Calculated properties

Formula & Space group & System & Functional & E$_{vac}$ − E$_F$ [eV] & lab value \\
\hline
Hf$_6$Zr$_3$N & Cmc2$_1$, #36 & (100) slab & r2SCAN+rVV10 & 3.2 & - \\
rhombohedral Bi & R-3m & (0001) surface & r2SCAN+rVV10 & 4.1 & Bi (R-3m): work function = 4.22 eV (relatively uncertain, photoemission) \\